First-principles data

Calculations on a P_Si-Ti_Si pair in β-Si₃N₄ (space group P6₃/m, #176) (charge 0, spin 1/2, about C1 symmetry, nucleus: Ti with 4 N at 1.91 to 1.98 Å, part of the defect and with the most spin) with r²SCAN on HSE06 geometries (remark: transition-metal guests' couplings missed their lab check; the orbital term is left out, and may be large; in a test radical the isotropic part was over 25% off the all-electron value) yield an axial ⁴⁷Ti hyperfine coupling b (A∥ = a + 2b) of -12.6 MHz.
With r²SCAN on HSE06 geometries, we obtain for a Ti_Zr-V_O pair in m-ZrO₂ (charge -1, spin 1/2, on the O site with 3 Zr at a mean 2.09 Å, about C1 symmetry, nucleus: Ti with 6 O at 2.04 to 2.40 Å, part of the defect and with the most spin) (remark: transition-metal guests' couplings missed their lab check; the orbital term is left out, and may be large; in a test radical the isotropic part was over 25% off the all-electron value) an axial ⁴⁷Ti hyperfine coupling b (A∥ = a + 2b) of 12.0 MHz.
Calculations on a Lu_Hf-Ti_Hf pair in m-HfO₂ (charge 0, spin 1/2, about C1 symmetry, nucleus: Ti with 7 O at 1.82 to 2.24 Å, part of the defect, 2.08 Å from the atom with the most spin) with PBEsol on HSE06 geometries (remark: transition-metal guests' couplings missed their lab check; the orbital term is left out, and may be large) yield an axial ⁴⁷Ti hyperfine coupling b (A∥ = a + 2b) of -0.14 MHz.
With DD-PBE0 on HSE06 geometries, we obtain for a F_O-Ti_Hf pair in HfSiO₄ (space group I4₁/amd, #141) (charge 0, spin 1/2, about Cs symmetry, nucleus: Ti with 7 O at 2.01 to 2.33 Å, part of the defect and with the most spin) (remark: transition-metal guests' couplings missed their lab check; the orbital term is left out, and may be large) an axial ⁴⁷Ti hyperfine coupling b (A∥ = a + 2b) of 16.9 MHz.
Calculations on an Al_Ga-Ti_Ga pair in beta-Ga₂O₃ (charge 0, spin 1/2, on the Ga site with 6 O at a mean 2.00 Å and the Ga site with 6 O at a mean 2.00 Å, about C1 symmetry, nucleus: Ti with 6 O at 1.96 to 2.15 Å, part of the defect and with the most spin) with HSE (remark: transition-metal guests' couplings missed their lab check; the orbital term is left out, and may be large) yield an axial ⁴⁷Ti hyperfine coupling b (A∥ = a + 2b) of 17.2 MHz.